Simulation summary

Within HISS + transition-state theory with a kT/h prefactor, an O vacancy near the interface of orthorhombic Hf0.5Zr0.5O2(100) on amorphous Al2O3 (1.3 Å into the amorphous Al2O3 from interface 1, total charge 0, reaction: the O vacancy + H2 → 2 H on its cations) (remark: one path at one site in one model; not checked against measurements) is found to have a log10 kr (s⁻¹, ZPE-corrected, T = 125 °C) of -16.9 and a log10 kr (s⁻¹, ZPE-corrected, T = 400 °C) of -4.5.
Within RPBE + transition-state theory with a kT/h prefactor, a Ge dangling bond (backed by three Ge) near the interface of HfO2 on Ge(001) (0.7 Å into the Ge from interface 2, the lower (001) face of Ge against HfO2, total charge 0, reaction: Ge-H + H′2 → Ge-H′ + HH′) (remark: one path at one site in one model; an end point may not be fully relaxed; more than one step, with one saddle converged; not checked against measurements) is found to have a log10 kr (s⁻¹, ZPE-corrected, T = 125 °C) of -0.9 and a log10 kr (s⁻¹, ZPE-corrected, T = 400 °C) of 4.9.
Within r2SCAN + transition-state theory with a kT/h prefactor, a C dangling bond back-bonded to three Si atoms near the interface of SiO2 on the polar (0001) and (000-1) faces of 4H-SiC (0.8 Å into the 4H-SiC from interface 2, the C face, (000-1), of 4H-SiC against SiO2, total charge +1, reaction: among the atoms of C-H + H in a bond of the channel, a step that breaks C-H and Si-H and forms C-H and C-Si) (remark: one path at one site in one model; a more direct path may be much lower; the products have a lower arrangement; the same calculation in HSE06 missed its lab check) is found to have a log10 kr (s⁻¹, ZPE-corrected, T = 125 °C) of 4.2 and a log10 kr (s⁻¹, ZPE-corrected, T = 400 °C) of 8.0.
Within HSE06 + transition-state theory with a kT/h prefactor, a Si dangling bond (backed by two Si and one Ge, a model of the Pb1 centre) near the interface of SiO2 on Si0.5Ge0.5(001) strained to Si (1.0 Å into the Si0.5Ge0.5 from interface 1, total charge 0, reaction: Si• + H2O → Si-OH + H) (remark: one path at one site in one model; the bonds that change differ from those named; the released atom ends up bonded, not free; an end point may not be fully relaxed; the products have a lower arrangement; the end differs between HSE06 and r2SCAN; not checked against measurements) is found to have a log10 kr (s⁻¹, ZPE-corrected, T = 125 °C) of -1.3 and a log10 kr (s⁻¹, ZPE-corrected, T = 400 °C) of 4.8.
Si_2O≡Si dangling bond near the Si(001)/Al2O3 interface (0.6 Å into the Si from interface 1, the upper (001) face of Si against Al2O3, total charge +1, reaction: Si-H → bare Si + H in a nearby bond) was studied in HSE06 + transition-state theory with a kT/h prefactor (remark: one path at one site in one model; this method missed its lab check), where its log10 kr (s⁻¹, ZPE-corrected, T = 125 °C) equals 4.6 and its log10 kr (s⁻¹, ZPE-corrected, T = 400 °C) equals 8.2.
Within HSE06 + transition-state theory with a kT/h prefactor, the •Ge≡Ge3 defect near the SiO2/Ge(001) interface (1.1 Å into the Ge from interface 2, total charge +1, reaction: Ge-H → bare Ge + H in a nearby bond) (remark: one path at one site in one model; the products have a lower arrangement; a carrier stays in the bands, so the reacting atoms have another charge; not checked against measurements) is found to have a log10 kr (s⁻¹, ZPE-corrected, T = 125 °C) of 6.4 and a log10 kr (s⁻¹, ZPE-corrected, T = 400 °C) of 9.3.